DFT (r2SCAN) run on OsRhPtNi (Pmmm), +1.2% (010) biaxial strain finished: electronic density of states near the Fermi level (within about 0.2 eV) = 1.423 states/eV per atom, average electron speed at the Fermi level = 3.133 10⁵ m/s, energy difference ΔE with respect to the unstrained lattice = 5.354 meV per atom, average in-plane stress (tensile positive) = 5.125 GPa
DFT (PBEsol) run on In3AlGa2P3Sb3 (P31m), P31m site ordering, fraction of unlike pairs = 67% finished: cell volume per atom = 27 Å³/atom